With HSE06 hybrid DFT, we obtain for SnSi<sub>3</sub> [P3m1] a density of states within about 0.4 eV of the Fermi level of 0.052 states/eV per atom.
Calculations on a Pt<sub>Pd</sub> center in CaPd<sub>2</sub>Zn<sub>2</sub> [P4/mbm] (1 in 12) with r2SCAN meta-GGA yield a density of states within about 0.4 eV of the Fermi level of 0.317 states/eV per atom.
Calculations on a Pb<sub>In</sub> center (5-fold site) in BaIrPdIn<sub>2</sub> [Cmme] (1 in 12) with DFT (PBEsol) yield a density of states within about 0.4 eV of the Fermi level of 0.564 states/eV per atom.
With AM05, we obtain for a Bi<sub>Ni</sub> center in B2 NiMn (25% Bi) (remark: doubtful: the run may have ended in a false, metastable or unconverged electronic or spin state) a density of states within about 0.4 eV of the Fermi level of 1.132 states/eV per atom, a spin polarisation near the Fermi level of -34.94 %, a net spin moment of the cell of 14.35 μB and a largest spin moment on one atom of 3.219 μB.
Calculations on LaRhGe<sub>2</sub> [Cmcm] with r2SCAN+rVV10 yield a density of states within about 0.4 eV of the Fermi level of 0.488 states/eV per atom.
Calculations on a La<sub>Ca</sub><sup>0</sup> center in CaLaFe<sub>2</sub>O<sub>6</sub> [R32] (40-atom cell) with r2SCAN meta-GGA yield a density of states within about 0.4 eV of the Fermi level of 0.247 states/eV per atom, a spin polarisation near the Fermi level of -13.55 %, a net spin moment of the cell of 35.06 μB and a largest spin moment on one atom of 3.651 μB.
Calculations on a v<sub>Mg</sub><sup>0</sup> center (10-fold site) in Mg<sub>6</sub>AuBi<sub>2</sub> [P-62m] (27-atom cell) with DFT-LDA yield a density of states within about 0.4 eV of the Fermi level of 0.359 states/eV per atom.
Calculations on MgHf<sub>2</sub>Ga<sub>9</sub> [P4/mmm] with DFT (PBEsol) yield a density of states within about 0.4 eV of the Fermi level of 0.382 states/eV per atom.
With r2SCAN meta-GGA, we obtain for Si substituting for O in IrO2 [Pa-3] (1 in 32) a density of states within about 0.4 eV of the Fermi level of 0.589 states/eV per atom.
With r2SCAN meta-GGA, we obtain for a Rb<sub>Ba</sub> center (10-fold site) in Ba<sub>2</sub>RhPdGa [P4/nmm] (12.5% Rb) a density of states within about 0.4 eV of the Fermi level of 0.446 states/eV per atom.
Calculations on Mn substituting for Mo in Mo2C [P-31m] (1 in 18) with DFT (PBEsol) yield a density of states within about 0.4 eV of the Fermi level of 0.655 states/eV per atom, a spin polarisation near the Fermi level of 3.21 %, a net spin moment of the cell of 2.304 μB and a largest spin moment on one atom of 1.990 μB.
With DFT (PBEsol), we obtain for rock-salt ScS a density of states within about 0.4 eV of the Fermi level of 0.492 states/eV per atom.
Calculations on a Va<sub>V</sub><sup>0</sup> center in TaV<sub>2</sub>W<sub>3</sub> [P4/mmm] (24-atom cell) with r2SCAN meta-GGA yield a density of states within about 0.4 eV of the Fermi level of 0.831 states/eV per atom.
Calculations on a Cd<sub>Sn</sub> center in La<sub>2</sub>Ga<sub>2</sub>Sn [P4/mbm] (1 in 6) with HSE06 hybrid DFT yield a density of states within about 0.4 eV of the Fermi level of 0.455 states/eV per atom.
With r2SCAN+SOC, we obtain for a v<sub>Sn</sub><sup>0</sup> center in ScZr<sub>3</sub>Sn<sub>2</sub> [P-4m2] (24-atom cell) a density of states within about 0.4 eV of the Fermi level of 0.892 states/eV per atom.
Calculations on V6MnCo [P4/mmm] with r2SCAN meta-GGA yield a density of states within about 0.4 eV of the Fermi level of 0.828 states/eV per atom.
Calculations on a v<sub>Al</sub><sup>0</sup> center in ScAuAl [P-62c] (36-atom cell) with r2SCAN meta-GGA yield a density of states within about 0.4 eV of the Fermi level of 0.438 states/eV per atom.
Calculations on Ge substituting for Si in Ta5AlSi2 [I4/mcm] (25% Ge) with DFT (PBEsol) yield a density of states within about 0.4 eV of the Fermi level of 0.296 states/eV per atom.
With r2SCAN+rVV10, we obtain for an Ag<sub>Cu</sub> center in TiCu<sub>2</sub>Al [Fm-3m] (1 in 16) a density of states within about 0.4 eV of the Fermi level of 0.406 states/eV per atom.
With r2SCAN meta-GGA, we obtain for a Cu<sub>Co</sub><sup>0</sup> center (next to 2 Ag, 4 Co and 6 Cu) in Co<sub>3</sub>Ag<sub>2</sub>Cu<sub>3</sub> [Cm] (24-atom cell) a density of states within about 0.4 eV of the Fermi level of 0.505 states/eV per atom, a spin polarisation near the Fermi level of -47.02 %, a net spin moment of the cell of 15.05 μB and a largest spin moment on one atom of 2.006 μB.
Calculations on Fe<sub>6</sub>Co<sub>2</sub>Pd<sub>3</sub>Ni [P4mm] with OFR2 yield a density of states within about 0.4 eV of the Fermi level of 0.725 states/eV per atom, a spin polarisation near the Fermi level of -58.34 % and a largest spin moment on one atom of 3.002 μB.
Calculations on a Ni<sub>Pt</sub> center in CoPtGe<sub>4</sub> [R-3m] (1 in 4) with r2SCAN meta-GGA yield a density of states within about 0.4 eV of the Fermi level of 0.297 states/eV per atom.
Calculations on a neutral Te interstitial in ScTe [P4/nmm] (32-atom cell) with HSE06 hybrid DFT yield a density of states within about 0.4 eV of the Fermi level of 0.490 states/eV per atom.
With DFT-LDA, we obtain for a v<sub>Ag</sub><sup>0</sup> center (site 1 of 3) in CoAg<sub>3</sub>Al<sub>3</sub> [R3m] (28-atom cell) a density of states within about 0.4 eV of the Fermi level of 0.556 states/eV per atom and a spin polarisation near the Fermi level of -22.33 %.